DFT results

With DFT (PBE), we obtain for Sc2YN3 [P-3m1] (under uniaxial strain of +1% in the [0001] direction) an elastic strain energy of 1.273 meV atom⁻¹ and an axial stress under uniaxial loading (tensile positive) of 3.425 GPa.
With GFN1-xTB (tight binding), we obtain for Ge3Si [P3m1] (+2.25% shear strain between [0001] and [11-20]) an elastic strain energy of 1.043 meV atom⁻¹ and a τ of 0.624 GPa.
Calculations on ordered Hg0.5Zn0.5S [Cm] ((010) plane strained biaxially by -1.5%) with Stillinger-Weber (force field) yield an elastic strain energy of 3.845 meV atom⁻¹ and an avg. in-plane stress (+ = tension) of -1.829 GPa.
With SevenNet-0 (machine-learned potential), we obtain for Ba2RuPbO6 [P4/mmm] (+3.6% uniaxial strain along [100], other dimensions held) an elastic strain energy of 9.900 meV atom⁻¹ and an axial stress under uniaxial loading (tensile positive) of 5.559 GPa.
With GFN1-xTB (tight binding), we obtain for Si6Ge5Sn [Cm] (shear strain of +1.5% between the [010] and [100] directions) an elastic strain energy of 0.468 meV atom⁻¹ and a τ of 0.417 GPa.
Calculations on InB3P4 [P-43m] (+0.8% uniaxial strain along [111]) with CHGNet 0.3.0+D3(BJ) (machine-learned potential) yield an elastic strain energy of 0.259 meV atom⁻¹ and an axial stress under uniaxial loading (tensile positive) of 0.715 GPa.
With MACE-MPA-0 (machine-learned potential), we obtain for ZnMnTe2 [P-4m2] ((001) plane strained biaxially by +0.75%) an elastic strain energy of 0.492 meV atom⁻¹ and an avg. in-plane stress (+ = tension) of 0.335 GPa.
With r2SCAN+rVV10, we obtain for zinc-blende GaAs (under uniaxial strain of +4.5% in the [110] direction) an elastic strain energy of 15.76 meV atom⁻¹ and an axial stress under uniaxial loading (tensile positive) of 4.807 GPa.